DFT results

At the HSE06 level, S substituting for O in wurtzite ZnO in P6_3mc (charge +1, spin 1/2, about C1 symmetry, nucleus: Zn with 3 O at 1.95 to 1.96 Å and 1 S at 2.26 Å, 2.26 Å from the atom with the most spin) (remark: this charge is never the stable one; not fully relaxed; probably depends on the cell's size; sensitive to the k-mesh; the isotropic part lacks core polarization) shows an isotropic ⁶⁷Zn hyperfine coupling a of -10.2 MHz and an axial ⁶⁷Zn hyperfine coupling b (A∥ = a + 2b) of -1.12 MHz.
According to DD-PBE0 on HSE06 geometries, the C–Zn complex (C_Al–Zn_Al) in corundum (Al2O3) (charge +2, spin 1, about C1 symmetry, nucleus: Zn with 5 O at 1.92 to 2.12 Å, part of the defect, 1.96 Å from the atom with the most spin) (remark: the isotropic part lacks core polarization) has an isotropic ⁶⁷Zn hyperfine coupling a of -8.05 MHz and an axial ⁶⁷Zn hyperfine coupling b (A∥ = a + 2b) of 1.37 MHz.